Calculated properties

formula  system  functional  titanium–iodine distance for the bond that the reaction forms [Å]  bond order (Mayer) of the Ti–I bond formed on going from reactants to products
ligand-transfer intermediate in the gas-phase reaction TaI₅ + TiCl₄ → TaClI₄ + TiCl₃I  spin singlet, original and newly formed bonds coexisting  ωB97X-D3(BJ)  2.83  0.58